DFT results

DFT (PBE) gives Mn4CAs2 [P-62m, no. 189] a formation energy of -0.10 eV/atom. PET-MAD-S 1.6 (machine-learned potential) gives a sheet of SnNb2Se6 a formation energy of -0.70 eV/atom.